DFT results

## α-cristobalite SiO2(101) with surface densities of 2.4 × 10^14 cm⁻² OSiMe3 and 2.4 × 10^14 cm⁻² OH, etch step (*O)Si(CH3)3 + HF(g) + NH3(g) → *OH + NH3(g) + SiF(CH3)3(g) (HF breaking the last Si-O back bond, with NH3 as the proton's relay), 1.63 nm² slab cell
transition-state theory on rev-vdW-DF2//r2SCAN+rVV10 results
remark: r2SCAN+rVV10 missed its lab check on barriers
log10 of the kinetic constant in s⁻¹ for the adsorbed molecule passing over the barrier at 25 °C: -8.7
log10 of the kinetic constant in s⁻¹ for the adsorbed molecule passing over the barrier at 250 °C: 0.4
log10 of the kinetic constant in s⁻¹ for the adsorbed molecule passing over the barrier at 600 °C: 5.2